Relaxed structures from a DFT study of In on Al's site at the Al core of the 30° Shockley partial in AlAs (F-43m)

They can include metastable forms and reference structures, such as a clean host or a free molecule. Learned potentials proposed many of the starting structures, and made any amorphous part.

The defect in the dipole's cell (Al287As288In, charge +2), relaxed in r2SCAN:
576
Lattice="21.4726 -19.6914 0.9582 20.3661 19.6914 -0.876 0 0 16.0645" pbc="T T T"
As 12.513 9.411 -0.369
Al 14.85 10.221 -0.254
Al 28.766 10.239 -0.314
As 17.217 6.14 -0.201
As 24.183 6.132 -0.165
Al 19.54 6.951 -0.166
Al 26.488 6.958 -0.214
As 19.513 9.408 -0.187
As 26.462 9.409 -0.23
Al 21.832 10.223 -0.18
As 14.878 12.688 -0.234
As 21.834 12.682 -0.151
Al 17.212 13.503 -0.161
Al 24.148 13.499 -0.179
As 21.94 2.854 -0.079
Al 17.286 3.685 -0.13
Al 24.243 3.678 -0.095
As 17.277 15.965 -0.08
As 24.171 15.957 -0.106
Al 19.612 16.803 -0.054
Al 15.24 0.416 0.045
Al 22.065 0.4 0.046
As 12.995 -0.461 0.13
Al 19.899 -2.872 0.173
Al 13.016 -2.923 0.282
Al 26.883 -2.885 0.256
As 29.335 -6.969 0.397
As 31.686 -3.626 0.409
Al 10.744 -6.305 0.464
Al 31.664 -6.118 0.492
As 10.779 -3.895 0.47
As 8.401 -7.013 0.591
Al 6.103 -2.9 0.708
Al 34.044 -2.832 0.808
As 6.151 -0.428 0.846
Al 3.913 0.444 0.948
As 41.275 -0.423 1.046
As 34.181 -0.368 1.147
Al 38.982 0.416 1.104
As 4.239 2.885 1.201
Al 6.599 3.683 1.272
As 6.655 6.143 1.376
Al 34.545 3.767 1.464
As 34.588 6.208 1.505
As 32.235 3.032 1.644
Al 9.001 6.926 1.56
Al 11.346 10.25 1.617
As 11.441 2.817 1.668
As 13.707 6.135 1.714
Al 29.937 7.04 1.683
As 29.934 9.476 1.685
As 9.597 -0.614 1.756
Al 13.764 3.676 1.79
As 27.656 6.153 1.787
Al 16.038 6.95 1.794
Al 23.02 6.95 1.843
As 16.023 9.41 1.765
As 22.991 9.406 1.825
Al 18.35 10.225 1.819
Al 25.303 10.223 1.788
As 18.366 12.686 1.848
As 25.298 12.677 1.814
As 18.458 2.86 1.901
As 25.412 2.858 1.918
Al 20.773 3.677 1.918
Al 27.704 3.697 1.864
As 20.706 6.133 1.85
Al 20.69 13.507 1.867
As 20.742 15.968 1.946
Al 23.063 16.803 1.928
As 30.071 -0.437 1.984
As 16.309 -0.414 2.109
As 23.234 -0.427 2.068
Al 11.787 0.403 2.057
Al 18.611 0.409 2.067
Al 25.524 0.404 2.061
As 18.762 -16.816 2.19
Al 21.082 -15.983 2.157
As 21.145 -13.526 2.241
As 21.073 -3.695 2.19
Al 16.439 -2.87 2.215
Al 23.386 -2.882 2.201
Al 16.534 -12.679 2.301
Al 23.471 -12.709 2.254
As 16.532 -10.229 2.329
As 23.49 -10.249 2.285
Al 18.847 -9.418 2.285
Al 25.817 -9.44 2.331
As 18.821 -6.963 2.271
As 25.807 -6.978 2.306
Al 21.136 -6.151 2.257
As 14.141 -3.703 2.31
As 28.088 -3.702 2.294
Al 30.404 -2.851 2.337
Al 32.202 0.678 2.297
Al 14.182 -6.159 2.351
Al 28.133 -6.164 2.38
Al 9.564 -3.014 2.396
As 30.496 -10.286 2.476
Al 11.893 -9.437 2.466
As 11.88 -6.994 2.497
As 32.84 -6.958 2.526
Al 7.239 -6.205 2.611
Al 35.183 -6.168 2.718
As 7.254 -3.755 2.666
Al 7.5 0.414 2.734
As 35.241 -3.699 2.792
Al 37.598 -2.889 2.89
As 2.846 -0.424 2.964
Al 0.56 0.421 3.012
As 37.811 -0.43 3.08
Al 35.518 0.389 3.15
As 7.82 2.823 3.266
As 35.669 2.863 3.42
Al 33.433 7.011 3.534
Al 10.189 3.587 3.609
As 10.182 6.071 3.596
As 12.514 9.41 3.647
Al 31.137 3.839 3.69
As 31.104 6.266 3.669
Al 12.511 6.932 3.7
Al 28.772 10.259 3.708
As 14.944 2.856 3.838
As 17.211 6.132 3.817
Al 26.493 6.967 3.798
As 19.514 9.408 3.83
As 26.469 9.42 3.787
Al 14.848 10.224 3.76
Al 21.834 10.227 3.836
As 14.872 12.693 3.776
Al 24.163 13.511 3.837
As 21.947 2.858 3.937
As 28.89 2.865 3.851
Al 17.274 3.674 3.89
Al 24.249 3.682 3.918
As 24.188 6.138 3.852
Al 19.535 6.949 3.85
As 21.846 12.688 3.865
Al 17.206 13.504 3.856
As 17.264 15.967 3.937
As 24.217 15.975 3.909
Al 28.991 0.393 4.028
Al 19.597 16.801 3.964
As 19.795 -0.42 4.073
As 26.696 -0.425 4.085
Al 15.084 0.409 4.083
Al 22.089 0.404 4.067
As 22.227 -16.811 4.158
Al 17.61 -15.984 4.211
Al 24.559 -15.982 4.174
As 17.608 -3.695 4.22
As 24.572 -3.7 4.228
Al 19.913 -2.874 4.191
As 12.748 -0.428 4.193
As 17.673 -13.523 4.29
As 24.629 -13.524 4.264
Al 19.991 -12.701 4.257
Al 26.963 -12.712 4.332
As 20.003 -10.242 4.29
Al 15.378 -9.42 4.349
Al 22.324 -9.427 4.289
As 15.355 -6.97 4.342
As 22.306 -6.968 4.273
Al 24.629 -6.159 4.3
Al 17.664 -6.149 4.281
Al 12.957 -2.881 4.303
Al 26.889 -2.876 4.268
As 13.071 -10.244 4.438
As 26.996 -10.246 4.351
As 29.344 -6.955 4.408
As 31.705 -3.596 4.397
Al 29.331 -9.435 4.459
Al 10.688 -6.141 4.489
Al 31.671 -6.094 4.497
As 10.644 -3.653 4.501
As 8.392 -6.984 4.611
Al 6.175 -2.899 4.719
Al 34.087 -2.865 4.803
As 6.436 -0.433 4.814
Al 4.096 0.413 4.937
Al 32.292 0.674 4.9
As 41.226 -0.426 5.071
Al 38.942 0.419 5.12
As 34.433 -0.446 5.194
As 4.268 2.87 5.208
Al 6.617 3.674 5.271
As 6.664 6.139 5.379
Al 34.58 3.776 5.45
As 34.601 6.215 5.518
Al 9.005 6.928 5.568
Al 11.346 10.255 5.629
As 11.397 2.788 5.709
As 32.295 3.005 5.661
As 13.695 6.117 5.734
Al 29.944 7.028 5.69
As 29.936 9.466 5.7
Al 13.74 3.652 5.815
Al 27.709 3.697 5.837
As 27.659 6.152 5.798
Al 16.029 6.941 5.809
As 16.018 9.404 5.778
As 22.989 9.405 5.842
Al 18.347 10.222 5.834
Al 25.3 10.22 5.803
As 25.292 12.672 5.835
As 18.461 2.861 5.914
As 25.417 2.859 5.931
Al 20.774 3.679 5.931
As 20.706 6.134 5.865
Al 23.019 6.951 5.856
As 18.366 12.684 5.861
Al 20.69 13.507 5.879
Al 23.066 16.809 5.931
As 30.307 -0.358 6.03
As 20.745 15.969 5.954
As 16.324 -0.421 6.062
As 23.25 -0.423 6.095
Al 18.619 0.409 6.051
Al 25.547 0.405 6.074
As 18.755 -16.813 6.201
Al 21.076 -15.979 6.173
As 21.08 -3.691 6.213
Al 16.438 -2.875 6.214
Al 23.394 -2.878 6.218
As 21.144 -13.521 6.256
Al 16.544 -12.674 6.313
Al 23.468 -12.698 6.27
As 16.537 -10.224 6.35
As 23.494 -10.238 6.3
Al 18.852 -9.414 6.303
Al 25.823 -9.428 6.348
As 18.824 -6.959 6.293
As 25.821 -6.963 6.321
Al 14.186 -6.166 6.35
Al 21.141 -6.148 6.276
As 14.141 -3.712 6.287
As 28.125 -3.673 6.299
Al 30.447 -2.807 6.332
Al 11.658 0.389 6.275
Al 11.893 -9.444 6.443
As 11.882 -7.002 6.441
Al 28.15 -6.143 6.391
As 30.497 -10.283 6.488
As 32.838 -6.952 6.536
Al 7.232 -6.212 6.643
Al 9.536 -3.01 6.634
Al 35.185 -6.181 6.739
As 7.23 -3.768 6.722
As 35.244 -3.714 6.818
Al 37.597 -2.891 6.914
As 2.87 -0.415 6.912
Al 0.575 0.422 6.986
Al 7.368 0.439 6.957
As 37.82 -0.431 7.134
Al 35.558 0.451 7.174
As 9.54 -0.605 7.257
As 7.781 2.858 7.302
As 35.692 2.899 7.433
Al 33.435 7.027 7.537
Al 10.166 3.606 7.639
Al 31.116 3.795 7.649
As 10.174 6.084 7.614
As 31.12 6.23 7.675
Al 12.507 6.936 7.715
As 12.513 9.414 7.661
Al 28.765 10.241 7.721
As 17.215 6.141 7.832
Al 26.488 6.957 7.808
As 19.512 9.41 7.846
As 26.462 9.409 7.802
Al 14.851 10.219 7.777
As 14.879 12.685 7.794
As 14.965 2.858 7.85
As 28.866 2.894 7.862
Al 17.283 3.687 7.901
Al 24.245 3.681 7.925
As 24.182 6.135 7.866
Al 19.538 6.953 7.865
Al 21.831 10.225 7.852
As 21.833 12.683 7.883
Al 17.212 13.502 7.872
Al 24.147 13.5 7.854
As 24.17 15.958 7.927
Al 29.049 0.451 7.979
As 21.942 2.856 7.951
As 17.277 15.967 7.954
Al 19.614 16.803 7.98
As 19.761 -0.416 8.09
As 26.763 -0.417 8.086
Al 15.237 0.416 8.077
Al 22.067 0.402 8.078
As 22.232 -16.81 8.166
Al 17.639 -15.971 8.23
Al 24.566 -15.984 8.178
As 17.591 -3.687 8.236
As 24.592 -3.69 8.242
Al 19.901 -2.87 8.205
As 12.993 -0.461 8.162
As 17.681 -13.514 8.307
As 24.632 -13.525 8.271
Al 19.999 -12.694 8.274
Al 26.968 -12.722 8.341
As 20.01 -10.237 8.306
Al 22.331 -9.422 8.306
As 22.316 -6.962 8.288
Al 24.639 -6.151 8.314
Al 17.654 -6.144 8.297
Al 13.015 -2.923 8.314
Al 26.914 -2.874 8.273
As 26.997 -10.253 8.365
Al 15.37 -9.413 8.364
As 15.34 -6.96 8.361
As 29.34 -6.959 8.424
As 31.689 -3.612 8.413
As 13.052 -10.218 8.453
Al 29.33 -9.441 8.473
Al 10.743 -6.305 8.496
Al 31.669 -6.111 8.514
As 10.778 -3.895 8.503
As 8.4 -7.011 8.626
Al 6.102 -2.898 8.741
Al 34.054 -2.903 8.811
As 6.15 -0.427 8.88
Al 3.912 0.445 8.983
As 34.325 -0.429 9.132
As 41.285 -0.424 9.086
Al 38.997 0.42 9.137
As 4.237 2.887 9.234
Al 6.599 3.684 9.304
As 6.654 6.144 9.407
Al 34.609 3.789 9.462
As 34.595 6.222 9.526
Al 32.258 0.673 9.551
Al 9 6.926 9.591
Al 11.345 10.249 9.648
As 11.44 2.818 9.7
As 32.281 3.048 9.677
As 13.706 6.136 9.746
Al 29.946 7.022 9.691
As 29.939 9.46 9.712
As 9.597 -0.614 9.789
Al 13.763 3.677 9.822
As 27.658 6.157 9.813
Al 16.037 6.951 9.827
As 16.021 9.412 9.799
Al 25.302 10.223 9.817
As 25.297 12.677 9.845
As 18.456 2.861 9.932
As 25.409 2.859 9.941
Al 20.77 3.679 9.946
Al 27.692 3.706 9.863
As 20.704 6.134 9.881
Al 23.017 6.952 9.872
As 22.99 9.407 9.857
Al 18.349 10.225 9.852
As 18.365 12.687 9.882
Al 20.689 13.506 9.901
As 20.741 15.968 9.981
Al 23.062 16.803 9.962
As 16.305 -0.415 10.139
As 23.257 -0.424 10.089
As 30.197 -0.41 10.09
Al 11.786 0.404 10.089
Al 18.606 0.41 10.095
Al 25.553 0.407 10.061
As 18.769 -16.811 10.222
Al 21.09 -15.98 10.19
As 21.082 -3.691 10.22
Al 16.438 -2.87 10.246
Al 23.396 -2.878 10.227
As 21.149 -13.521 10.273
Al 16.546 -12.673 10.327
Al 23.475 -12.704 10.285
As 23.496 -10.243 10.316
Al 18.852 -9.414 10.316
As 18.825 -6.959 10.302
As 25.819 -6.966 10.337
Al 21.141 -6.147 10.287
As 14.14 -3.705 10.342
As 28.119 -3.682 10.323
As 16.535 -10.225 10.359
Al 25.824 -9.432 10.363
Al 14.182 -6.161 10.382
Al 28.148 -6.155 10.41
Al 9.564 -3.014 10.428
Al 30.455 -2.877 10.378
As 30.495 -10.285 10.507
Al 11.894 -9.442 10.493
As 11.88 -6.998 10.527
As 32.837 -6.957 10.555
Al 7.238 -6.203 10.644
Al 35.185 -6.185 10.75
As 7.253 -3.754 10.699
As 35.24 -3.714 10.822
Al 7.5 0.415 10.767
Al 37.595 -2.895 10.922
As 2.845 -0.424 11
As 37.795 -0.426 11.11
Al 0.559 0.421 11.053
Al 35.535 0.468 11.16
As 7.82 2.823 11.298
As 35.678 2.91 11.456
Al 10.189 3.587 11.642
As 10.182 6.071 11.628
Al 33.443 7.008 11.562
Al 31.075 3.823 11.698
As 31.112 6.247 11.687
Al 12.511 6.932 11.732
As 12.513 9.41 11.679
Al 28.773 10.254 11.732
As 17.211 6.132 11.85
Al 26.489 6.969 11.825
As 26.468 9.421 11.816
Al 14.847 10.225 11.796
As 14.868 12.695 11.817
As 14.943 2.856 11.87
As 28.842 2.889 11.885
Al 17.274 3.674 11.922
Al 24.242 3.685 11.941
As 24.186 6.138 11.88
Al 19.535 6.948 11.883
As 19.514 9.408 11.862
Al 21.834 10.226 11.869
As 21.846 12.687 11.898
Al 17.204 13.504 11.889
Al 24.163 13.51 11.87
As 24.218 15.974 11.941
As 21.943 2.857 11.963
As 17.258 15.97 11.973
Al 19.594 16.801 11.998
As 19.793 -0.42 12.096
As 26.695 -0.433 12.099
Al 15.084 0.408 12.115
Al 22.087 0.404 12.082
Al 28.956 0.449 12.051
As 22.226 -16.81 12.194
Al 17.638 -15.97 12.246
Al 24.559 -15.983 12.208
As 17.608 -3.695 12.25
Al 19.913 -2.874 12.219
As 12.747 -0.428 12.226
As 17.677 -13.513 12.324
As 24.628 -13.524 12.297
Al 19.997 -12.696 12.289
As 20.005 -10.237 12.322
Al 22.327 -9.425 12.32
As 22.307 -6.966 12.304
Al 24.631 -6.16 12.331
Al 17.664 -6.15 12.312
As 24.576 -3.699 12.258
Al 12.957 -2.882 12.334
Al 26.896 -2.89 12.297
Al 26.962 -12.715 12.364
As 26.994 -10.249 12.384
Al 15.379 -9.421 12.38
As 15.354 -6.971 12.374
As 29.339 -6.962 12.444
As 13.069 -10.248 12.468
Al 29.329 -9.442 12.491
Al 10.688 -6.143 12.52
Al 31.67 -6.121 12.538
As 10.645 -3.656 12.533
As 31.696 -3.619 12.455
As 8.393 -6.988 12.639
Al 6.175 -2.898 12.752
Al 34.077 -2.923 12.84
As 6.437 -0.434 12.847
Al 4.098 0.413 12.97
As 41.207 -0.425 13.106
As 34.461 -0.482 13.159
Al 38.92 0.422 13.164
As 4.268 2.869 13.241
Al 6.617 3.673 13.303
As 6.663 6.137 13.412
Al 34.617 3.81 13.508
As 34.604 6.24 13.56
Al 9.005 6.926 13.601
In 32.25 0.645 13.743
As 11.397 2.787 13.741
As 32.27 3.19 13.716
Al 29.941 7.024 13.719
As 29.936 9.462 13.723
Al 11.346 10.248 13.665
Al 13.741 3.652 13.848
As 13.695 6.117 13.767
As 27.651 6.161 13.828
Al 16.03 6.941 13.842
As 16.018 9.405 13.812
Al 25.301 10.218 13.835
As 18.462 2.86 13.946
Al 27.676 3.713 13.896
As 20.707 6.132 13.897
Al 23.02 6.949 13.889
As 22.99 9.403 13.873
Al 18.347 10.221 13.866
As 18.366 12.684 13.892
As 25.293 12.67 13.867
Al 20.69 13.506 13.911
As 25.396 2.859 13.958
Al 20.775 3.677 13.963
As 20.745 15.968 13.985
Al 23.066 16.808 13.962
As 30.014 -0.493 14.113
As 16.326 -0.422 14.092
As 23.229 -0.428 14.111
Al 18.621 0.408 14.079
Al 25.516 0.405 14.092
As 18.75 -16.813 14.243
Al 21.075 -15.982 14.21
As 21.075 -3.693 14.243
Al 16.439 -2.876 14.245
Al 23.388 -2.882 14.248
As 21.14 -13.524 14.291
Al 23.464 -12.704 14.303
As 23.487 -10.246 14.333
Al 18.853 -9.411 14.336
As 18.822 -6.958 14.324
Al 21.139 -6.149 14.307
As 14.141 -3.713 14.319
As 28.084 -3.713 14.345
Al 11.659 0.389 14.308
Al 16.553 -12.663 14.351
As 16.537 -10.217 14.383
Al 25.815 -9.441 14.382
As 25.804 -6.98 14.355
Al 14.186 -6.167 14.382
Al 28.131 -6.177 14.431
Al 30.417 -2.92 14.414
As 30.496 -10.287 14.522
Al 11.893 -9.447 14.476
As 11.882 -7.005 14.473
As 32.837 -6.961 14.578
Al 7.234 -6.215 14.672
Al 9.537 -3.011 14.666
Al 35.179 -6.176 14.782
As 7.232 -3.77 14.753
As 35.226 -3.705 14.877
As 2.867 -0.416 14.942
Al 37.586 -2.895 14.952
Al 0.571 0.421 15.017
Al 7.37 0.439 14.989
As 37.773 -0.43 15.169
As 9.542 -0.606 15.289
Al 35.497 0.439 15.283
As 7.782 2.858 15.335
As 35.668 2.893 15.49
As 10.174 6.084 15.647
Al 33.429 7.031 15.592
Al 10.167 3.605 15.672
As 31.1 6.268 15.721
Al 12.508 6.935 15.749
Al 31.07 3.841 15.77
As 14.967 2.857 15.883
As 28.835 2.889 15.894
As 19.759 -0.417 16.121
As 26.653 -0.432 16.119
Al 28.91 0.443 16.091
As 22.231 -16.813 16.2
Al 24.565 -15.987 16.211
Al 17.621 -15.977 16.271
As 17.674 -13.519 16.344
As 24.63 -13.528 16.304
Al 19.992 -12.7 16.309
As 20.004 -10.242 16.339
Al 22.324 -9.429 16.34
As 22.305 -6.971 16.321
Al 24.626 -6.163 16.35
Al 17.653 -6.144 16.331
As 17.59 -3.688 16.268
As 24.567 -3.704 16.276
Al 26.966 -12.726 16.374
As 26.993 -10.259 16.398
Al 15.368 -9.412 16.4
As 15.339 -6.959 16.394
As 13.05 -10.214 16.489
Al 29.327 -9.448 16.508
